First-principles data

AgPtCuAl (P4/mmm), 2 + 2 superlattice
functional: DFT (PBEsol)
remark: doubtful: the k-mesh, or the interpolation on it, may be too coarse
DOS within ~0.4 eV of EF: 0.275 states/eV per atom

AgAuCu2Sn2 (P4/mmm), 2 + 2 superlattice
functional: r2SCAN meta-GGA
DOS within ~0.4 eV of EF: 0.320 states/eV per atom

TiTaNbC3 (P3m1)
functional: WC
DOS within ~0.4 eV of EF: 0.316 states/eV per atom

D0a MoNi3
functional: PW91
DOS within ~0.4 eV of EF: 0.849 states/eV per atom

orthorhombic ordered PdGe0.5Si0.5 (Pmc21)
functional: DFT (PBE)
DOS within ~0.4 eV of EF: 0.279 states/eV per atom

Au (I4/mmm)
functional: DFT (PBE)
DOS within ~0.4 eV of EF: 0.290 states/eV per atom

tetragonal FeW (P4/mmm), 3 + 3 superlattice
functional: RPBE
DOS within ~0.4 eV of EF: 0.735 states/eV per atom
spin polarization near the Fermi level: -9.60 %
maximum atom-resolved spin moment: 2.566 Bohr magnetons

hexagonal BaAsP (P6/mmm), 2 + 2 superlattice
functional: DFT (PBE)
DOS within ~0.4 eV of EF: 0.449 states/eV per atom

tetragonal SrPd2Ge2 (I4/mmm)
functional: LAK
DOS within ~0.4 eV of EF: 0.516 states/eV per atom

tetragonal LaPtSi (I41md)
functional: DFT (PBE)
DOS within ~0.4 eV of EF: 0.674 states/eV per atom

α-Fe
functional: WC
DOS within ~0.4 eV of EF: 0.946 states/eV per atom
spin polarization near the Fermi level: 34.99 %
maximum atom-resolved spin moment: 2.109 Bohr magnetons
expt.: ordered moment 2.2 μB (for Fe, polarized neutron diffraction)

ZrCrCN (P3m1)
functional: DFT (PBE)
DOS within ~0.4 eV of EF: 0.617 states/eV per atom
spin polarization near the Fermi level: 55.04 %
maximum atom-resolved spin moment: 1.949 Bohr magnetons